| Crystal | Symmetry | Method | Remark | me* [mₑ] |
|---|---|---|---|---|
| Rb2CdF2Br2 | No. 139 | DFT-PBEsol | - | 0.41 |
| Al4PAsSb2 | No. 160 | optB88-vdW | - | 0.15 |
| BaAu2SnTe2Se2 | No. 5 | BEEF-vdW | - | 0.45 |
| AgLiMgO2 | No. 12 | DFT-r2SCAN | - | 0.37 |
| Ca2HgZnS4 | No. 160 | DFT-PBEsol | - | 0.18 |
| NaAl2S3I | No. 8 | optB88-vdW | doubtful | 0.41 |
| Li3BiS4 | I-42m | DFT-HSE06 | - | 0.76 |
| Ba4MgTe5 | No. 166 | DFT-HSE06 | - | 0.38 |
| VBrCl | P3m1 | HSE06+D3(BJ) | not the ground state | 0.84 |
| GaAl3As3Sb | No. 8 | DFT-PBEsol | - | 0.27 |
| Mg2MoO5 | No. 63 | DFT-PBEsol | - | 1.35 |
| RbLaSTe | No. 160 | WC | - | 0.62 |
| ordered Ga0.2Al0.8Sb | No. 119 | TASK | - | 0.21 |
| Na2Ga2Se3Te | C2 | DFT-r2SCAN | - | 0.24 |
| Mg2Cd3S2Te3 | No. 44 | DFT-PBEsol | - | 0.12 |
| aluminum niobate | No. 109 | HSE12s | - | 1.68 |
| ZrRhBi | No. 216 | mBJ | - | 1.64 |
| LiTaSe2 | P-6m2 | SCAN+rVV10 | - | 0.56 |
| Pb3CdSTe3 | No. 160 | MS2 | - | 0.22 |
| Ca4TaSbN6 | No. 5 | DFT-r2SCAN | doubtful | 0.52 |
| Be3Zn2S3Se2 | No. 160 | DFT-HSE06 | - | 0.38 |
| SrYAuSe3 | No. 63 | DFT-PBEsol | - | 0.17 |
| YTlSTe | No. 160 | DFT-PBEsol | - | 0.94 |
| KCdP | No. 194 | DFT-PBEsol | - | 0.04 |
| Mg2Cd3HgTe6 | No. 156 | AM05 | - | 0.06 |
| Cs2NaLiZn2O4 | No. 8 | DFT-PBEsol | - | 0.30 |
| cesium tellurium iodide | No. 225 | DFT-r2SCAN | - | 0.31 |
| RbNaZn2P2 | No. 164 | DFT-PBEsol | - | 0.14 |
| BaCaAg2As2 | No. 164 | DFT-r2SCAN | doubtful: the gap is so narrow that the bands may be inverted | 0.03 |
| NaAgSe | No. 67 | DFT-PBEsol | - | 0.37 |
| Hf2PtSSe5 | No. 156 | DFT-r2SCAN | - | 0.51 |
| CuHg2AlTeS3 | P1 | DFT-PBEsol | doubtful: the gap is so narrow that the bands may be inverted | 0.07 |